- low-cristobalite SiO2(101) with 4.9 single silanol groups per square nanometre, reaction O-Si(SiCl3)Cl2* + H → O-Si(SiCl3)Cl* + HCl (ligand's removal by a hydrogen atom; following O-H* + Si2Cl6 → O-Si(SiCl3)Cl2* + HCl; the grafted Si is bonded to one O of the surface; SiCl3 = trichlorosilyl), surface supercell of 1.63 nm²: ωB97M-V//r²SCAN+rVV10 (remark: not checked against measurements) binding energy before reaction (negative if bound) 0.04 eV, reaction energy from separated reactants to separated products 0.32 eV, reaction energy from separated reactants to adsorbed products, before desorption 0.00 eV, desorption energy of the gas-phase product 0.32 eV
- otherwise H-passivated Si(001)-2×1 surface, reaction SiH2Cl2(g) → SiHCl2* + H* (dissociative adsorption) at the two atoms of one dimer (bare Si and bare Si), surface supercell of 2.36 nm²: HSE06-D3(BJ)//r²SCAN+rVV10 (remark: not checked against measurements) binding energy before reaction (negative if bound) -0.49 eV, reaction energy relative to the separated reactants -2.62 eV
- otherwise H-terminated 4H-SiC(000-1) with bilayer steps, reaction SiH3Cl(g) → SiH3* + Cl* (dissociative adsorption; SiH3 goes to the C atom and Cl to the Si atom) at an atom of a step's edge and a top atom bonded to it (bare Si and bare C), surface supercell of 2.62 nm²: ωB97M-V//r²SCAN+rVV10 (remark: not checked against measurements) binding energy before reaction (negative if bound) -0.43 eV, reaction energy relative to the separated reactants -3.52 eV
- otherwise H-passivated C(111) diamond surface, reaction H(g) + Cl* → HCl(g) (abstraction by a radical) at a surface C atom, H adsorbed on a neighbouring C atom, 0.88 nm² slab cell: ωB97M-V//r²SCAN+rVV10 (remark: not checked against measurements) binding energy before reaction (negative if bound) 0.06 eV, reaction energy from separated reactants to separated products -0.65 eV, reaction energy from separated reactants to adsorbed products, before desorption -0.86 eV, desorption energy of the gas-phase product 0.21 eV